First-principles data

Compound; Symmetry; Case; Theory; Result
Ca2Fe2Ge2C; C2/m; -; DFT (r2SCAN); density of states within about 0.2 eV of the Fermi level 0.428 states/eV per atom
As2Si2TaTi; P4mm, No. 99; -; r2SCAN+SOC; volume 15.9 Å³ per atom
As3Ga2In2N; P3m1, No. 156; -; DFT (r2SCAN); volume 22.6 Å³ per atom
Cu3N; Pm-3m; -1.5% uniaxial strain along [111]; DFT (r2SCAN); lowest optical phonon at the zone centre (negative if imaginary) 89.68 cm⁻¹